Calculated properties

- bare α-Al2O3(0001), recoil ejection of Al from the surface, kick 25° from the outward normal at a random open azimuth to the Al atom, which has 3 Al-O bonds to the surface and is outermost, 1.37 nm² cell at 0 K, one trajectory after a recoil of 18.42 eV: r2SCAN molecular dynamics rise of the Al (at 52.48 fs) 3.54 Å, rise of the Al (at 64.92 fs) 4.02 Å
- polar orthorhombic (Pca21) HfO2 with Lu on 12.5% of the cation sites and Nb on 12.5% of the cation sites, stress-free, one quasi-random Hf24Lu4Nb4O64 cell, lowest unconstrained path found for polarization reversal in 32 formula units: HSE06 on r2SCAN+rVV10 geometries calculated band gap (at the transition state) 4.70 eV
- gaseous GaFI, name: fluoroiodogallium: ωB97X-D3(BJ) harmonic wavenumber (mode 1 of 3 in ascending order) 120 cm-1, harmonic wavenumber (mode 2 of 3 in ascending order) 245 cm-1, harmonic wavenumber (mode 3 of 3 in ascending order) 656 cm-1
- cleavage of the Ge–Sn bond by HF in water for the GeF$_{3}$-SnH$_{3}$ cluster model of GeSn, associative pathway, 3 additional explicit waters, etchant concentration 1 mol/L: r2SCAN-D4/SMD//B3LYP-D4 (remark: this method missed its lab check) Gibbs energy of the fourth intermediate relative to the separated reactants (with the bond broken and a new group on the center, 25 °C) 140.9 kJ/mol, Gibbs energy of the product complex relative to the separated reactants (25 °C) 12.2 kJ/mol
- a-In-Ga-O (cation ratio In:Ga = 1:5), O atom (bonded to 2 In and 2 Ga; 2.96 Å from the defect) at an O vacancy (charge 0; the missing O was bonded to 2 In and 2 Ga; nearest metals In at 2.0 Å, In at 2.0 Å, Ga at 2.1 Å, Ga at 2.5 Å and Ga at 3.1 Å): DFT (r2SCAN) (remark: not checked against measurements; a learned potential made the glass; with the core hole its sign may differ) initial-state O 1s binding-energy shift (relative to its element's mean in the defect-free film) 0.03 eV, initial-state O 1s binding-energy shift (relative to the same atom without the defect) 0.00 eV
- gas-phase dissociation AlH(NEtMe)⁺ → AlH⁺ + NEtMe: ωB97M-V//ωB97X-D3(BJ) (remark: not checked against measurements) dissociation energy at 0 K 4.39 eV
- bare W(110), reaction Ru(C6H6)(chd) → C12H13Ru* + H* (by C-H scission; Ru(C6H6)(chd) = (benzene)(1,3-cyclohexadiene)ruthenium), 1.13 nm² cell: RPBE//r2SCAN+rVV10 (remark: r2SCAN+rVV10 missed its lab check on barriers; crowded by its periodic images; the adsorbed molecule has a nearly broken bond) activation barrier (from the adsorbed state) 1.02 eV
- gaseous PCl2(OEt): PBE0-D3(BJ) P-Cl distance (centre to ligand) 2.080 Å, P-O distance (centre to ligand) 1.588 Å, intrinsic atomic orbital charge on the central P 0.93 e, Bader charge on the central P 1.88 e
- cubic Al in Fm$\bar{3}$m, cubic, cleavage fracture on a (111) plane decorated with Sc_Al substitutional defects, scandium sheet concentration 3.63/nm², equivalent to 1 in every 4 primitive planar cells, neutral supercell, split at an interlayer distance of 2.30 Å and then relaxed, Sc on the exposed face: DFT (r2SCAN) Bader charge of Sc 1.28 e, shortest Sc-Al distance 2.821 Å, height of Sc above the outermost host atom 0.06 Å
- dissociation of adsorbed AlHCl into adsorbed AlCl and H on the Al/Rh-terminated RhAl(110) surface: harmonic transition-state theory on optB88-vdW//rev-vdW-DF2 (remark: the same calculation in rev-vdW-DF2 missed its lab check on barriers; a bond is so stretched that an adsorbate may be little more than its pieces) log10 of the forward rate constant in s⁻¹ (200 °C) 13.0, log10 of the forward rate constant in s⁻¹ (300 °C) 13.0, log10 of the forward rate constant in s⁻¹ (400 °C) 13.0
- cubic Nb in Im$\bar{3}$m, cubic, unsupported (110) film with a thickness of 0.23 nm, made, 1 atom thick, at 300 K, current in the [1$\bar{1}$$\bar{1}$] direction: RPBE on rescaled r2SCAN geometries (remark: not checked against measurements) ballistic conductance per width (Fermi level shifted by -0.2 eV) 6.80 G₀/nm, ballistic conductance per width (Fermi level shifted by -0.1 eV) 7.10 G₀/nm, ballistic conductance per width (Fermi level shifted by +0.1 eV) 7.78 G₀/nm, ballistic conductance per width (Fermi level shifted by +0.2 eV) 8.01 G₀/nm
- zinc-blende Si$_{0.5}$Ge$_{0.5}$ in F$\bar{4}$3m, cubic, point defect V$_\text{Ge}$, ordered compound, not a random alloy, M$_{tot}$(q = -2) = 2 μB, M$_{tot}$(q = -3) = 1 μB: HISS (remark: the same atoms are lower as another defect; the spin is unsure; it has rearranged away from the named sites; this method missed its lab check) transition level above valence band (-2/-3) 0.59 eV, transition level below conduction band (-2/-3) 0.76 eV
- β-Si$_{3}$N$_{4}$(0001) surface with 6.0 OH/nm² and 6.0 NH/nm², ordered monolayer of the aminosilane C8H21NSi (O-H* + R-SiMe2(NMe2) → O-SiMe2R* + HNMe2, R = butyl), areal density 2 nm⁻², 1-molecule supercell: rev-vdW-DF2 number of gauche bonds in the tails 0 per cell, mean number of bonds to the surface 1 per molecule, bond length from the molecule's Si to the surface's O 1.68 Å
- gas-phase dissociative ionization e⁻ + CF3OCF=CF2 → CF3O + C2F3⁺ + 2 e⁻, parent molecule: perfluoro(methyl vinyl ether): B2GP-PLYP-D3(BJ)//ωB97X-D3(BJ) (remark: this method's mean absolute error is over its lab check's limit; a ground state's spin is unsure) thermochemical threshold energy at 0 K 14.67 eV
- baddeleyite (ZrO$_{2}$), point defect N$_\text{i}$, charge -1, on the O site with 3 Zr at 2.05 to 2.16 Å, atom: O with 1 N at 1.49 Å and 3 Zr at 2.21 to 2.28 Å, 1.5 Å from the defect: HSE06 ΔSCF on r2SCAN geometries (remark: such values missed their lab check) core-level O 1s binding-energy shift (relative to the same site in the perfect crystal) 1.41 eV, core-level O 1s binding-energy shift (relative to the mean over O's sites in the perfect crystal) 1.16 eV
- interstitial H in amorphous In-Ga-Zn oxide (In:Ga:Zn = 1:4:1), 174-atom sample no. 8, Fermi level at the conduction band minimum, against ½H2: DFT (r2SCAN) (remark: a learned potential made the glass; not checked against measurements) formation energy at the most stable site (charge +1) -0.92 eV, formation energy at the most stable site (charge -1, counting only the hydride at -1) 0.50 eV
- the gas-phase dissociative ionization e⁻ + CNMe → NMe⁺ (rearranged) + C + 2 e⁻, parent molecule: methyl isocyanide: B2GP-PLYP-D3(BJ)//ωB97X-D3(BJ) (remark: this method's mean absolute error is over its lab check's limit) thermochemical threshold energy at 0 K 16.30 eV
- the gas-phase dissociative ionization e⁻ + AlBr3(SMe2) → AlBr3 + Me2S⁺ + 2 e⁻: CCSD(T)//ωB97X-D3(BJ) (remark: not checked against measurements) thermochemical threshold energy at 0 K 9.89 eV
- Ge, point defect Cr$_\text{Ge}$, overall spin moment 3 μB when the defect charge is -1, 4 μB when it is -2: HISS (remark: this level is far from its measurements; this method missed its lab check) transition level above valence band (-1/-2) 0.83 eV, transition level below conduction band (-1/-2) 0.23 eV; vs measured: Ge (Fd-3m): defect level above the valence band = 0.12 eV (for Cr, acceptor, second ionization level (E2)), defect level below the conduction band = 0.364 eV (single crystal, for Cr, substitutional, acceptor, 2-/3-, apparent activation energy, DLTS)
- Ir$_{35}$Al$_{65}$ in the amorphous state, liquid-quenched, without atomic vibrations: LDA + Kubo-Greenwood on PBEsol geometries (remark: the same calculation in r2SCAN missed its lab check on glasses; a learned potential made the glass) residual resistivity 223 μΩ cm
- B-doped Σ9 (221)[1$\bar{1}$0] symmetric tilt grain boundary of fcc Cu, one segregated atom for every 0.77 nm² of boundary: DFT (PBEsol) (remark: the same calculation in r2SCAN missed its lab check) segregation energy from an interstitial site in bulk Cu (negative if bound) (most stable site) -1.43 eV
- rutile (TiO$_{2}$), point defect Ga$_\text{Ti}$, charge +1, spin 1, about Cs symmetry, nucleus: O with 3 Ti at 1.93 to 2.00 Å, 2.75 Å from the atom with the most spin, mean of 4 alike: hybrid DFT (HSE06) net p spin on the atom (in its PAW sphere) 0.017 electrons
- low-density a-InGaZnO$_{4}$ (ρ = 5.24 g/cm³), O atom (bonded to 1 In, 2 Ga and 1 Zn; to 1 In, 1 Ga and 2 Zn without the defect; 3.51 Å from the defect) at interstitial H (charge -1; as a hydroxyl; nearest metals In at 2.6 Å, Zn at 2.6 Å, Ga at 3.0 Å, Ga at 3.0 Å and Ga at 3.1 Å): DFT (r2SCAN) (remark: such values missed their lab check; a learned potential made the glass; metals trap two of the electrons, and in HSE06 such forms are almost never as stable as charge +1) quadrupole coupling C_Q of ¹⁷O -2.43 MHz, field-gradient asymmetry η 0.64
- gaseous Sc(C5HMe4)2(allyl) (C5HMe4 has SMILES Cc1c(C)c(C)[cH-]c1C), from the crystal with space group P21/c, 4 formula units per primitive cell: rev-vdW-DF2 dipole moment 0.95 D, mean Sc-C bond length 2.498 Å
- MeSH adsorbed on dried amorphous SiO2, with strained, exposed Si and 1.4 free OH per nm², coverage 0.69 per nm², intact: r2SCAN+rVV10 (remark: one small patch, and a learned potential made the glass; the surface is metastable, as it has a lower form) net Bader charge on the adsorbate 0.10 e, vacuum level shift on adsorption -0.89 eV
- reaction Al(C2H5)(acac)* → Al(acac)* + C2H5* on Al-terminated θ-CuAl2(001), acac: acetylacetonate: rev-vdW-DF2 (remark: this method puts whole depositions too far uphill; the surface itself rearranges) reaction energy (each species adsorbed separately) 0.72 eV
- antipolar Pbca HfO$_{2}$ co-doped with 6.25% Al and 6.25% Y on the cation sublattice and charge-compensated by 3.12% vacancies on the O sublattice, stress-free, Hf$_{28}$Al$_{2}$Y$_{2}$O$_{62}$ SQS supercell, one configuration: DFT (r2SCAN) (remark: not checked against measurements) shortest edge of the pseudocubic cell 5.026 Å, middle edge of the pseudocubic cell 5.064 Å, longest edge of the pseudocubic cell 5.212 Å
- wurtzite GaN(0001) sandwiched between short-circuited Co(0001) electrodes, 8 cation planes thick, hcp Co strained to fit the film, abrupt single-domain model: PBEsol with a finer k-mesh on r2SCAN+rVV10 geometries (remark: the same calculation in HSE06 missed its lab check; an electrode reconstructed; in GaN, electron barriers came out too high and hole barriers too low) electron barrier (interface that the polarization points away from) 0.57 eV, electron barrier (interface that the polarization points toward) 1.01 eV, hole barrier (interface that the polarization points away from) 1.33 eV, hole barrier (interface that the polarization points toward) 0.89 eV
- gas-phase reaction Zr(SH)4 → Zr(SH)3 + SH: a collision-limit estimate on ωB97M-V//PBE0-D3(BJ) (remark: not checked against measurements) log10 of an upper bound on the high-pressure rate constant in s⁻¹ (200 °C) -22.1, log10 of an upper bound on the high-pressure rate constant in s⁻¹ (300 °C) -15.0, log10 of an upper bound on the high-pressure rate constant in s⁻¹ (400 °C) -10.0
- production of CN⁻ plus C$_{2}$F$_{5}$ by dissociative attachment of a free electron to vapor-phase C$_{2}$F$_{5}$CN, parent molecule: pentafluoropropionitrile: ωB97M-V//ωB97X-D3(BJ) (remark: not checked against measurements) thermochemical threshold energy at 0 K 0.80 eV
- bcc Mo(110) / I4/mmm Pt2Si(112) junction, stacking from bottom to top, 6:2 coincidence cell, strain ≤ 2.9%, close-packed rows rotated by 16° from one crystal to the next: DFT (PBEsol) (remark: the same calculation in r2SCAN missed its lab check; an idealized interface) work of adhesion (between the lower Mo and the upper Pt2Si) 3.91 J/m²
- bare Ir(111), Cl atom (bonded to 3 Ir of the surface) of the adsorbed product of the step HfCl4 → HfCl3* + Cl*, coverage 0.98 per nm²: PBEsol ΔSCF on r2SCAN+rVV10 geometries (remark: not checked against measurements; the product may have lower forms) core-level Cl 2p3/2 binding-energy shift (relative to Cl bonded to Hf in gaseous HfCl4, after adding the adsorbate-free surface's work function) -1.61 eV